We ran PBE0@PBE on w-BN in P63mc and found that its theoretical VBM–CBM gap is 7.28 eV. In experiments on BN (hexagonal (α-BN), P63/mmc), the band gap is 6.0 eV (approximate). When Sn2MoWO10 in Pm is calculated with DFT-LDA, the theoretical VBM–CBM gap is 1.18 eV. We ran GGA-PBE on substitutional N on the O site (site 4 of 4) in O8Si3Sn in P2/m (doped with 6.25% nitrogen) and found that its unit-cell edge length a is 4.355 angstrom, its cell length b is 2.842 angstrom, its unit-cell edge length c is 8.901 angstrom, its mean dopant–neighbour distance over the 3 closest atoms is 1.960 angstrom and its relative change in mean atomic volume is 0.910 %. We ran GGA-PBEsol on a neutral S-site vacancy in a sheet of S2Ta (36-atom host supercell) (remark: doubtful) and found that its N(E) within ~0.4 eV of E_F is 0.460 states/eV per atom. We ran GGA-PBEsol on rutile GeO2 in P42/mnm and found that its unit-cell edge length a is 4.428 angstrom, its unit-cell edge length c is 2.884 angstrom, its density ρ is 6.144 g/cc, its mean distance to the closest neighbouring atom is 1.884 angstrom and its shortest interatomic distance is 1.884 angstrom. In the lab, it shows a = 4.39, c = 2.86 Å (rutile) and a density of 6.24 g/cm³ (tetragonal). We ran GGA-PBE on the (001) CoGeNiSi surface in P21 (9.1-Å-thick slab) and found that its theoretical VBM–CBM gap is 0.00 eV. When the neutral P self-interstitial in As3Ga7P4 in R3 (relative to the pure elements, supercell of 42 atoms) is calculated with DFT-LDA (remark: doubtful: it includes the strain energy of another functional's geometry), the formation energy is 3.19 eV. When the (0001) C40 CrSi2 surface (4.2-Å-thick slab) is calculated with GGA-PBE (remark: doubtful), the γ_surf is 1.92 J m⁻².